Simulation summary

hydroxylated m-HfO2(-111) with terminal and bridging OH coverages of 2.3 and 2.3 nm⁻², surface O atom (bonded to H and Hf, and to Al of the adsorbate; 0.1 Å above the adsorbate-free surface's top heavy atom) beside the adsorbed product of the step O-AlMe(OiPr)* + H2O → O-Al(OH)(OiPr)* + CH4 (earlier: AlMe2(OiPr) monomer binds at O-H and loses Me as CH4), surface concentration Γ = 0.76 nm⁻² / HSE06 ΔSCF on r²SCAN+rVV10 geometries (remark: its lab check passed, but had no case like this; the product may have lower forms) / O 1s binding energy (referenced to the vacuum level of the adsorbate-free surface, calibrated to one measured line): 537.61 eV / XPS chemical shift of O 1s from the substrate component: 2.41 eV
OH-terminated bixbyite In2O3(111) with a bridging OH density of 3.4 nm⁻², surface O atom (bonded to 3 In, and to Mg of the adsorbate; 0.4 Å below the adsorbate-free surface's top heavy atom) beside the adsorbed product of the step O-H* + MgCp2 → O-Mg(C5H5)* + CpH, surface concentration Γ = 0.56 nm⁻² / PBEsol ΔSCF on r²SCAN+rVV10 geometries (remark: its lab check passed, but had no case like this; the product may have lower forms) / O 1s binding energy (referenced to the vacuum level of the adsorbate-free surface, calibrated to one measured line): 534.11 eV / XPS chemical shift of O 1s from the substrate component: 0.05 eV
Pt(111)/monoclinic HfO2(010)/Pt(111) stack, O atom (bonded to 4 Hf at 2.08 to 2.30 Å; 3.8 Å from the defect's centre; 4.1 Å into the monoclinic HfO2(010) from the electrode's outer plane) at interstitial N (1.2 Å outside the electrode's outer plane) in a stack / r²SCAN ΔSCF (remark: atoms' shifts narrowly missed their lab check; one small model of the interface; the oxide's binding energies are probably too high) / O 1s core-electron binding energy (CEBE) from the Fermi level, with one-line calibration to experiment: 530.40 eV
(2×2) adatom and rest-atom reconstruction of bare Si(111), O atom (bonded to H and C; donating an H bond to O) of intact adsorbed acetylacetone (enol), surface concentration Γ = 0.65 nm⁻² / PBEsol ΔSCF on r²SCAN+rVV10 geometries (remark: the real surface's full reconstruction is left out; at best metastable, as a reacted form is lower) / O 1s binding energy (referenced to the vacuum level of the adsorbate-free surface, calibrated to one measured line): 536.88 eV
bare In0.5Ga0.5As(110) surface, O atom (bonded to H and C, and to Ga of the surface) of intact adsorbed iPrOH, surface concentration Γ = 0.69 nm⁻² / r²SCAN ΔSCF on r²SCAN+rVV10 geometries (remark: its lab check passed, but had no case like this; the alloy is an ordered stand-in) / O 1s binding energy (referenced to the vacuum level of the adsorbate-free surface, calibrated to one measured line): 538.07 eV
bare Cu(111), O atom (bonded to C and Ge, and to Cu of the surface; O-C 1.43 Å, O-Ge 1.87 Å, O-surface Cu 2.04 Å) of intact adsorbed Ge(OMe)4, coverage 1.14 per nm² / r²SCAN ΔSCF on r²SCAN+rVV10 geometries (remark: its lab check passed, but had no case like this; at best metastable, as a reacted form is lower) / E_B(O 1s) (E_F = 0, calibrated to one experimental line): 531.11 eV
TiN(111) with a full NH adlayer extending the nitrogen sublattice, O atom (in HO2; bonded to O, and to Ti of the surface) of reacted O3 (split into HO2 (with H from the slab, on Ti) and O (on Ti)), surface concentration Γ = 1.08 nm⁻² / PBEsol ΔSCF on r²SCAN+rVV10 geometries (remark: its lab check passed, but had no case like this; an idealized termination; other products may be lower) / E_B(O 1s) (E_F = 0, calibrated to one experimental line): 530.99 eV
hydroxylated (0001) surface of hexagonal La2O3 with 10.0 OH groups per nm², surface O atom (bonded to 2 La, and to Hf of the adsorbate; 0.2 Å below the adsorbate-free surface's top heavy atom) beside the adsorbed product of the step O-H* + Hf(NEtMe)4 → O-Hf(NEtMe)3* + HNEtMe, surface concentration Γ = 0.83 nm⁻² / HSE06 ΔSCF on r²SCAN+rVV10 geometries (remark: its lab check passed, but had no case like this; one of several forms of this termination; the surface is metastable, as it has a lower form; the product may have lower forms; a little less sure, as it converged slowly) / O 1s binding energy (referenced to the vacuum level of the adsorbate-free surface, calibrated to one measured line): 532.66 eV